DFT results

r2SCAN+rVV10 gives the reaction O-[C3H9Si]* + LaCp3 → O-La(C5H5)2* + [C3H9Si]C5H5 (LaCp3 = tris(cyclopentadienyl)lanthanum) at a full inhibitor layer of (dimethylamino)trimethylsilane (bound by SiMe3(NMe2) + H* → SiC3H9* + C2H7N; 2.5 per nm²), less one molecule per cell, on amorphous HfO2 with 6.7 OH per nm² (1.19 nm² cell) (remark: a spectator ligand has slipped on or left its metal; one patch of a glass that a learned potential made) a Bader charge of the reacting O atom at the transition state of -1.39 e, a Bader charge of the reacting Si atom at the transition state of 2.85 e, a Bader charge of the reacting La atom at the transition state of 2.00 e and a Bader charge of the reacting C atom at the transition state of -0.47 e.
r2SCAN+rVV10 gives the reaction O-H* + Mn(iPr-amd)2 → O-Mn(iPr-amd)* + HiPr-amd (Mn(iPr-amd)2 = bis(N,N'-diisopropylacetamidinato)manganese) at a full inhibitor layer of (dimethylamino)trimethylsilane (bound by SiMe3(NMe2) + H* → SiC3H9* + C2H7N; 2.8 per nm²) on amorphous SiO₂ film surface with an areal OH density of 4.1/nm² (cell footprint 1.45 nm²) (remark: one patch of a glass that a learned potential made; the slab has a lower form) a Bader charge of the reacting O atom at the transition state of -1.54 e, a Bader charge of the reacting H atom at the transition state of 0.57 e, a Bader charge of the reacting Mn atom at the transition state of 1.44 e and a Bader charge of the reacting N atom at the transition state of -1.24 e.